First-principles data

| Formula | Space group | Theory | Volume [Å^3/atom] |
|---|---|---|---|
| MgIrH₃ | Cmcm | PBEsol | 9 |
| Ti2RuIr | Fm-3m | PBEsol | 14 |
| Zr₂I₃Cl | Pmn2₁ | r2SCAN+rVV10 | 30 |
| Cs₂SrP₆ | P6/m | r2SCAN+rVV10 | 30 |
| Ca₄Pt₃ | P4/mmm | PBEsol | 23 |
| ScTaTcIr | Pmma | r2SCAN | 16 |
| ZrGe₂TeF₆ | Amm2 | r2SCAN+D4 | 19 |
| NaBa2CuO4 | I4/mmm | r2SCAN+rVV10 | 16 |